According to r2SCAN on HSE06 geometries, the C_Si–Liᵢ center in alpha-quartz silicon dioxide (No. 154) (charge 0, spin 1/2, about C1 symmetry, nucleus: O with 1 C at 1.32 Å and 1 Si at 1.61 Å, 1.32 Å from the atom with the most spin) has a ¹⁷O quadrupolar coupling constant CQ of -10.3 MHz and a N↑ − N↓ in the atom's Voronoi cell of 0.091 electrons.
According to r2SCAN+rVV10//rev-vdW-DF2, an adlayer of atomic Al on Al/Cu-terminated η2-CuAl(001) (axes b < c < a) (periodic surface cell of 1.23 square nanometres) (remark: not checked against measurements; the surface itself rearranges) has a mean energy of formation per adsorbate from Al(s) at 16.2 per nm² of 0.05 eV.
At the r²SCAN level, a Ga atom (bonded to 4 O at 1.83 to 1.85 Å) in amorphous ternary oxide containing gallium and zinc in a mole ratio of 1 to 5 (quenched, defect-free, sample ID 3) (remark: such values missed their lab check; a learned potential made the glass) shows a ⁷¹Ga quadrupole coupling C_Q (eQV_zz/h) of 11.7 MHz and a ηQ of 0.59.
At the PBEsol ΔSCF on HSE06 geometries level, an N atom (bonded to 1 Si at 1.85 Å and 3 Ga at 1.94 to 2.00 Å; bonded to the added Si; 1.4 Å into the GaN from the interface at the Ga face (0001) of GaN) at a Ga dangling bond (backed by three N) with Si in place of the Ga (charge 0; 0.6 Å into the GaN from the interface at the Ga face (0001) of GaN) in a stack of SiO₂/GaN (polar faces) (remark: atoms' shifts narrowly missed their lab check; one small model of the interface) shows a N 1s BE shift (reference: mean line position inside defect-free GaN) of -0.24 eV, an initial-state term of the N 1s XPS chemical shift, measured from the mean peak position within the GaN layer of the defect-free model of -0.21 eV and a core-hole screening term in the nitrogen 1s photoemission shift from the mean line inside the GaN before the defect is introduced of -0.03 eV.
According to r2SCAN-D4//ωB97X-D3(BJ), the gas-phase ligand exchange Rh(C2H4)2(acac) + AlCl3 → Rh(C2H4)2Cl + Al(acac)Cl2 (acac: acetylacetonate) (remark: not checked against measurements) has an enthalpy of the singlet transition state for step 2 of 2 relative to the separated reactants at 298 K of -135.3 kJ mol⁻¹.
At the r²SCAN level, an O atom (bonded to 3 Ga at 1.84 to 1.88 Å) in amorphous In-Ga-Zn-O (In:Ga:Zn = 3:2:1) (quenched, defect-free, sample ID 6) (remark: such values missed their lab check; a learned potential made the glass) shows a ¹⁷O quadrupole coupling C_Q (eQV_zz/h) of 6.23 MHz and a ηQ of 0.26.
At the GGA-PBEsol level, Mg_3/1T-SnS₂ (monolayer) (lowest-energy structure found, surface reactions included) (remark: the same calculation in r2SCAN+rVV10 missed its lab check; it reacts with the surface, and a lower structure may well be missing) shows a binding energy per atom relative to isolated adatoms (positive = bound) of 0.60 eV, an energy per metal atom referenced to the bulk phase of the metal of -1.15 eV and an average energy per atom needed to remove all atoms of the cluster from the surface to vacuum as free atoms of 2.86 eV.
According to rev-vdW-DF2, the reaction MoCl4* + Al* → MoCl3* + AlCl* on Mo(110) precovered with 14.3 Al per nm² (1.12 nm² cell) (remark: this method missed its lab check on clean surfaces' barriers; it may split as it lands; the barrier may be too low, as DFT didn't follow the whole path) has a ΔE‡ from the separately adsorbed reactants of 0.69 eV.
At the DD-r2SCAN level, La on Hf's site next to a vacancy of O in HfO2 (Pca21) (in its lowest form at each charge) (remark: not checked against measurements) shows a lowest eigenvalue of the elastic dipole tensor in charge state +1, with the Fermi level at the VBM (positive for lattice expansion) of 8.1 eV, an intermediate principal value of the elastic dipole tensor (positive = expansive) for charge state +1, Fermi level at the VBM of 13.0 eV and a P_max(q = +1, EF = E_VBM), largest eigenvalue of the elastic dipole tensor (positive = expansion) of 14.6 eV.
At the r2SCAN+rVV10 level, adsorbed O₃ on Cu(100) with a c(2×2) Cl overlayer at 0.5 ML coverage in four-fold hollow sites (undissociated, 0.99 molecules/nm²) (remark: at best metastable, as a reacted form is lower in r2SCAN+rVV10; a bond of the surface opens) shows a shortest O_ads–Cu_surf bond distance of 1.94 Å and a largest O-O bond length change upon adsorption of 0.147 Å.
According to RPBE//r2SCAN+rVV10, the reaction O(surface) + F2(g) → 2 F(surface) + 1/2 O2(g) on initially bare rutile GeO2(110), after replacing 1.9 O per nm² by 2 F each (1.07 nm² cell) (remark: not checked against measurements; sensitive to the slab's thickness) has a cumulative average reaction energy up to this coverage, starting from zero of -4.04 eV.
According to HSE06, interstitial Cr in Al7BN8 (Cm) (an ordered alloy) has a dNN(Cr–N) at q = +3 of 1.93 Å, a dNN(Cr–B) at q = +1 of 1.95 Å, a dNN(Cr–B) at q = 0 of 1.91 Å, a dNN(Cr–B) at q = -1 of 1.72 Å and a dNN(Cr–B) at q = -3 of 1.83 Å.
At the G0W0@ωB97X-D3(BJ)//ωB97X-D3(BJ) level, gaseous SnH2Br (name: bromodihydridotin) (remark: not checked against measurements) shows a binding energy of occupied level 7 counted down from the HOMO, degenerate levels counted once of 12.3 eV, a binding energy of occupied level 8 counted down from the HOMO, degenerate levels counted once of 12.7 eV, a binding energy of occupied level 9 counted down from the HOMO, degenerate levels counted once of 16.4 eV, a binding energy of occupied level 10 counted down from the HOMO, degenerate levels counted once of 17.0 eV and a binding energy of occupied level 11 counted down from the HOMO, degenerate levels counted once of 23.8 eV.
At the GGA-PBEsol level, the band of the N-H stretch of NH bonded to three Ru (one mode per cell) at the reacting site after the step NH2* → NH* + H* (earlier: NH2 is adsorbed alone) on bare Ru(0001) (1.0 nm² cell) (remark: not checked against measurements; the product may have lower forms) shows an out-of-plane IR intensity per cell of 27 km/mol.
At the r²SCAN level, the Hf_Si–Hf_Si center in β-trisilicon tetranitride (charge -2, atom: Hf with 5 N at 1.99 to 2.75 Å, part of the defect) shows a net Bader charge on Hf in the ground state of 2.11 e.
According to r2SCAN with a full core hole, an O atom (neighbours In at 2.11 Å (which has 5 O), In at 2.13 Å (6 O), In at 2.30 Å (5 O), In at 2.38 Å (6 O); 1.7 Å from the defect) at an O vacancy (charge +2; the missing O was bonded to 3 In; nearest metals In at 2.0 Å, In at 2.3 Å, In at 2.7 Å, In at 3.2 Å and In at 3.3 Å) in amorphous ternary oxide containing indium and zinc in a mole ratio of 5 to 1 (smeared by 1 eV, energy axis anchored to the peak position measured for ZnO) (remark: not checked against measurements; a learned potential made the glass) has an O K-edge absorption cross section at the 1st of 4 peaks of 1.19 Mb, an oxygen K-edge photoabsorption cross section at peak 2 of 4 of 0.69 Mb, an O K-edge XANES peak cross-section (peak 3 of 4) of 0.60 Mb and an oxygen K-edge X-ray absorption cross section at peak 4 of 4 of 0.34 Mb.
According to RPBE on rescaled r2SCAN geometries, an excess oxygen atom in a-Ti₃₅Si₂₂N₄₃ (averaged over cells, excluding ZPE) (remark: not checked against measurements; a most stable site has a host atom moved to another place, and a lower one may have been missed; a site's energy may be too low, if the glass itself settled; a cell of the glass isn't fully settled; the settled glass's own saddles weren't calculated, which makes the barrier unsure; for H in metallic glasses such barriers are mostly above the measured ones; a learned potential made the glass) has a diffusion activation energy of 2.29 eV.
According to HISS + one-dimensional multiphonon theory with HSE06 coupling, the Be_Ga–Mg_Ga center in wurtzite gallium(III) nitride (No. 186) (spin-polarized, total moment 1 μB at charge state +1 and 0 μB at charge state 0) (remark: one charge is never the lowest (negative U); the spin is unsure; other routes probably dominate; such values missed their lab check badly, and real capture can be far faster) has an electron trapping cross-section at 300 K, direct multiphonon mechanism, trap charge +1 before capture of 2.5e-22 cm².
At the RPBE on rescaled r2SCAN geometries level, Cᵢ in cubic nickel disilicide (No. 225) (energetically preferred site, C with 3 Si and 1 Ni neighbors, CH₄ as the C source, H₂ released) (remark: not checked against measurements) shows a solution energy E_sol excluding zero-point energy of 4.63 eV and a heat of solution with the ZPE correction calculated in r2SCAN of 4.11 eV.
At the harmonic transition-state theory on r2SCAN+rVV10//rev-vdW-DF2 level, the reaction Co(CH3CH(CH2)CH3)(tmeda)Cl* + H* → Co(tmeda)Cl* + CH3CH(CH3)CH3* on Al/Co-terminated CoAl(110) (tmeda: tetramethylethylenediamine) (remark: the same calculation in rev-vdW-DF2 missed its lab check on barriers; the energy of spin polarization is rev-vdW-DF2's; the program warned about an electronic state; may be too high, as its change with spin is borrowed; the barrier may be far too high, as the path may not begin at the reactant's lowest pose; the path may not begin at the reactant's pose; the slab's lower magnetic state isn't used) shows a log10 of the reverse reaction rate per site in s⁻¹ at unit coverages and 300 °C of -0.8.
According to r²SCAN, a Zn atom (neighbours O at 1.96, 2.06, 2.09 and 2.23 Å; nearest metal Zn at 2.72 Å; 5.21 Å from the defect) at an O vacancy holding one H (charge 0; as H on metal; the missing O was bonded to 2 Ga and 1 Zn; nearest metals Zn at 1.6 Å, Ga at 2.0 Å, Ga at 2.6 Å, Ga at 3.2 Å and Zn at 3.2 Å) in amorphous Ga-Zn oxide (Ga:Zn = 1:2) (remark: not checked against measurements; a learned potential made the glass; it may ionize in a larger cell; the isotropic part lacks core polarization; this form is never the stable one in HSE06) has a zinc-67 isotropic hyperfine constant of 140 MHz, a smallest-magnitude principal component of the zinc-67 hyperfine interaction of 130 MHz, a principal value of A(⁶⁷Zn) with the second-largest magnitude of 133 MHz and a ⁶⁷Zn hyperfine principal value (largest in magnitude) of 158 MHz.
At the GGA-PBEsol level, the 8-formula-unit perovskite BaZrO₃ cell containing 1 Bi and 1 Li in place of Ba atoms (zero-stress geometry in P4mm, lowest-energy atomic arrangement found, axes chosen so that apc ≤ bpc ≤ cpc) (remark: not checked against measurements; includes local shifts around the defects) shows an average polar displacement of Zr along a of 0.000 Å, a mean Zr polar displacement along the b axis of 0.000 Å and an avg. Zr polar shift ∥ c of 0.106 Å.
At the DD-r2SCAN level, the Zn_Ga–V_Ga center in ZB gallium(III) arsenide (spin-polarized, total moment 2 μB at charge state 0 and 1 μB at charge state -1) (remark: the same atoms are lower as another defect; it has rearranged away from the named sites; one vibration describes it poorly; from an extrapolated curve; such barriers missed their lab check, and real ones can be far lower) shows a ΔEb for e⁻ capture (Marcus), initial charge state 0 of 0.05 eV, a classical thermal barrier for hole capture from the 1D configuration-coordinate model, starting charge state -1 of 0.00 eV and a hole capture barrier from Marcus theory (initial charge state -1) of 0.00 eV.
According to a mean-field microkinetic model on rev-vdW-DF2 (worse than guessing on published processes), thermal ALD of CoSi₂ with dicarbonyl(cyclopentadienyl)cobalt(I), SiCl₄ and H₂ dosed in that order onto the (110) face of CoSi₂ terminated by both cobalt and silicon (doses: 10 Pa for 2 s then 100 Pa for 10 s then 100 Pa for 10 s, with 5 s purges) (remark: this model missed its lab check; the precursor already loosens a ligand as it lands; the model has no sink for the precursor's carbon, so any that stays limits growth; self-limited growth, off the film's composition, with solid C favoured) has a net Co gain per ALD cycle at a substrate temperature of 200 °C of 0.31 atoms/nm², a net Si gain per ALD cycle at a substrate temperature of 200 °C of 0.00 atoms/nm², a net Co gain per ALD cycle at a substrate temperature of 300 °C of 1.8 atoms/nm², a net Si gain per ALD cycle at a substrate temperature of 300 °C of 0.00 atoms/nm², a net Co gain per ALD cycle at a substrate temperature of 400 °C of 0.70 atoms/nm² and a net Si gain per ALD cycle at a substrate temperature of 400 °C of 0.71 atoms/nm².
According to rev-vdW-DF2, the band of the symmetric C-H stretch of CH3 bonded to Al (2 modes per cell) at the reacting site before the step O-H* + O-AlMe2* → (O)2AlMe* + CH4 (earlier: AlMe3 monomer binds at O-H and loses Me as CH4) on amorphous InGaZnO4 with 6.9 OH per nm² (1.2 nm² cell) (remark: not checked against measurements; one small patch, and a learned potential made the glass) has an out-of-plane IR intensity per cell of 4.5 km/mol.
According to HSE06 on r2SCAN geometries, a Zn atom (bonded to 4 O; 3.69 Å from the defect) at an O vacancy holding two H (charge +2; as one H on metal and a hydroxyl; the missing O was bonded to 2 In and 2 Zn; nearest metals Zn at 1.9 Å, In at 2.4 Å, Zn at 2.7 Å, In at 2.7 Å and Zn at 3.1 Å) in amorphous In-Zn oxide (In:Zn = 1:2) (remark: such values missed their lab check; a learned potential made the glass; the sign means little, as η is near 1) has a ⁶⁷Zn quadrupolar coupling constant C_Q of -14.9 MHz.
At the r2SCAN+rVV10 level, 2H-phase MoTe₂ (P63/mmc) with 2.08% F-for-Te substitution (dopant concentration 5.4×10²⁰ cm⁻³) (bulk layered crystal, periodic array of neutral dopants, at the undoped r2SCAN+rVV10 lattice, a competing form, site symmetry 3m) (remark: not checked against measurements) shows an energy relative to the preferred form with site symmetry m of 0.18 eV, an average F nearest-neighbor distance of 2.279 Å, a F offset from the regular lattice position of 0.59 Å and a magnetic moment per dopant atom of 0.98 Bohr magnetons.
According to ωB97M-V/SMD//B3LYP-D4, the second transition state in the aqueous cleavage of the Si-N bond of Si(OH)2F-NHSiH3 (a cluster model of silicon nitride) by F⁻ with NH4⁺ (3 further explicit waters, etchant at 1 mol/L, its parts already together, associative path; at this point: H transfer) has a Si-N WBO (bond to leaving group) of 0.56, a central Si atomic charge (IAO) of 1.93 e and an intrinsic atomic orbital (IAO) charge of the departing nitrogen of -1.04 e.
According to HSE06, H_As in cubic ordered In₀.₂₅Al₀.₇₅As (No. 215) (chemically ordered alloy) has a highest stable charge q of 2 e and a q_min (lowest stable charge state) of -2 e.
At the PBEsol on HSE06 geometries level, the Al_Si–Al_Si center in sinoite (disilicon dinitride oxide) (charge -1, spin 1/2, about C1 symmetry, nucleus: Al with 1 O at 1.70 Å and 3 N at 1.81 to 1.88 Å, part of the defect, 1.88 Å from the atom with the most spin) shows a ²⁷Al nuclear quadrupole coupling constant (NQCC) of 7.82 MHz and a N↑ − N↓ in the atom's Voronoi cell of 0.000 electrons.
According to HSE06, Ge_i near the HfO₂/SiO₂/Si₀.₇₅Ge₀.₂₅(001) interface (Si₀.₇₅Ge₀.₂₅ strained to Si) (7.0 Å into the Si0.75Ge0.25 from interface 4, the lower (001) face of Si0.75Ge0.25 against SiO2, bonded to 2 Ge + 4 Si at charge +2, bonded to 3 Si at charge -2) (remark: one site in one model; a metastable level; this method missed its lab check; includes rebonding) has a position of the vertical +1 → 0 level above the top of the valence band of Si₀.₇₅Ge₀.₂₅ of 0.34 eV, a reorganisation energy released in charge state 0 after vertical charge transition from +1 of 0.26 eV and a ΔQ = (Σ mi ΔR_i²)^½ between charge states +1 and 0 of 3.2 amu^½ Å.
According to r2SCAN+rVV10//rev-vdW-DF2, the reaction Mo(C6H6)2(g) + 8/3 SiH3Cl(g) → MoSi2(s) + 2 C6H6(g) + 2/3 SiCl4(g) + 4 H2(g) (remark: this method missed its lab check, putting depositions too far uphill) has an E_elec(products) − E_elec(reactants) of -3.41 eV, a free energy change of the reaction at 200 °C, 1 bar of each gas of -5.01 eV, a free energy change of the reaction at 300 °C, 1 bar of each gas of -5.32 eV and a free energy change of the reaction at 400 °C, 1 bar of each gas of -5.63 eV.